| Crystal | Symmetry | System | Method | Formation enthalpy [eV] |
|---|---|---|---|---|
| AuCu4Sn3 | Pmm2, #25 | Sn(Au)^0 defect, 32-atom supercell, referenced to the pure elements | r2SCAN meta-GGA | -0.53 |